Calculated properties

Task: estimate the revPBE result for orthorhombic HfZrTi2O8 (C222) (remark: doubtful: it includes the strain energy of another functional's geometry).
Answer: mixing energy relative to HfTiO4 and ZrTiO4 in the I-4m2 structure 0.421 meV per atom